Calculated properties

diamond cubic Si in Fd-3m, Au-C pair (Au_Si–C_i), charge 0, spin 3/2, about Cs symmetry, nucleus: Si with 3 Si at 2.34 to 2.35 Å and 1 Au at 2.49 Å, 5.06 Å from the atom with the most spin, mean of 2 alike by r2SCAN on HSE06 geometries (remark: a state with opposed spins is lower; the ground state is unsure; the isotropic part lacks core polarization) -> ²⁹Si Fermi contact term -45.0 MHz, ²⁹Si anisotropic hyperfine parameter b (with A∥ = a + 2b) -9.87 MHz